DFT results

## layered LiFeO2 (space group R-3m)
r²SCAN results
maximum local magnetic moment: 3.88 Bohr magnetons
saturation magnetic polarisation J_s: 0.00 T
lowest energy among non-FM spin configurations, referenced to FM: -14 meV per magnetic atom
measured: LiFeO2 (tetragonal, I41/amd): ordered moment = 4.5 μB (for Fe, 77 K)

## CrFeCo2 intermetallic (space group P4/mmm)
r²SCAN results
maximum local magnetic moment: 2.96 Bohr magnetons
saturation magnetic polarisation J_s: 0.47 T
unsigned degree of spin polarisation at E_F: 91 %

## Ti3Mn2Sn3 (space group Cmcm)
r²SCAN results
remark: the magnetic order is undecided
maximum local magnetic moment: 3.51 Bohr magnetons
saturation magnetic polarisation J_s: 0.00 T
unsigned degree of spin polarisation at E_F: 0.0 %
lowest energy among non-FM spin configurations, referenced to FM: -1.9 meV per magnetic atom

## cesium palladium fluoride CsPdF3 (space group Pm-3m)
r²SCAN results
maximum local magnetic moment: 1.47 Bohr magnetons
saturation magnetic polarisation J_s: 0.27 T

## nickel cobalt chloride NiCoCl4 (space group Imma)
r2SCAN+U+rVV10 results
maximum local magnetic moment: 2.67 Bohr magnetons
saturation magnetic polarisation J_s: 0.48 T
lowest energy among non-FM spin configurations, referenced to FM: 1 meV per magnetic atom

## cesium lutetium chromium sulfide Cs2LuCrS4 (space group R-3m)
r2SCAN+rVV10 results
remark: the magnetic order is undecided
maximum local magnetic moment: 2.95 Bohr magnetons
saturation magnetic polarisation J_s: 0.18 T
lowest energy among non-FM spin configurations, referenced to FM: 0.0 meV per magnetic atom

## WBrCl2 (space group C2/c)
r2SCAN+U+rVV10 results
maximum local magnetic moment: 1.91 Bohr magnetons
saturation magnetic polarisation J_s: 0.00 T
lowest energy among non-FM spin configurations, referenced to FM: -5 meV per magnetic atom

## iron palladium fluoride FePdF5 (space group Pnna)
r²SCAN results
maximum local magnetic moment: 3.91 Bohr magnetons
saturation magnetic polarisation J_s: 0.00 T

## lithium cobalt fluoride Li2CoF5 (space group C2/c)
r²SCAN results
maximum local magnetic moment: 3.06 Bohr magnetons
saturation magnetic polarisation J_s: 0.00 T
lowest energy among non-FM spin configurations, referenced to FM: -10 meV per magnetic atom

## tantalum niobium sulfide TaNbS4 (space group P-6m2)
r2SCAN+rVV10 results
maximum local magnetic moment: 0.42 Bohr magnetons
saturation magnetic polarisation J_s: 0.00 T
unsigned degree of spin polarisation at E_F: 0.0 %
lowest energy among non-FM spin configurations, referenced to FM: -15 meV per magnetic atom

## Na2NiPdF6 (space group P21/c)
r2SCAN+U results
maximum local magnetic moment: 1.71 Bohr magnetons
saturation magnetic polarisation J_s: 0.00 T
lowest energy among non-FM spin configurations, referenced to FM: -76 meV per magnetic atom

## LiFeVO4F (space group P-1)
r2SCAN+U results
maximum local magnetic moment: 4.01 Bohr magnetons
saturation magnetic polarisation J_s: 0.00 T
lowest energy among non-FM spin configurations, referenced to FM: -44 meV per magnetic atom

## chromium fluoride Cr5F12 (space group C222)
r2SCAN+U results
maximum local magnetic moment: 3.10 Bohr magnetons
saturation magnetic polarisation J_s: 0.10 T
lowest energy among non-FM spin configurations, referenced to FM: -84 meV per magnetic atom

## UNpSe5 (space group P42mc)
r²SCAN results
maximum local magnetic moment: 3.63 Bohr magnetons
saturation magnetic polarisation J_s: 0.41 T
unsigned degree of spin polarisation at E_F: 68 %
lowest energy among non-FM spin configurations, referenced to FM: 5 meV per magnetic atom

## Gd8MgZn intermetallic (space group P4/mmm)
GGA-PBE results
maximum local magnetic moment: 7.25 Bohr magnetons
saturation magnetic polarisation J_s: 1.16 T
unsigned degree of spin polarisation at E_F: 4 %
lowest energy among non-FM spin configurations, referenced to FM: -22 meV per magnetic atom

## lithium manganese iron oxide LiMn2FeO4 (space group Pmn2_1)
r2SCAN+U results
maximum local magnetic moment: 3.98 Bohr magnetons
saturation magnetic polarisation J_s: 0.60 T
lowest energy among non-FM spin configurations, referenced to FM: -206 meV per magnetic atom